Computed values

crystal & symmetry & theory & mean distance from P to its 3 nearest neighbours [Å] & mean distance from As to its 3 nearest neighbours [Å] \\
\hline
Au$_{4}$As$_{5}$P & Cm, no. 8 & r²SCAN & 2.357 & 2.424 \\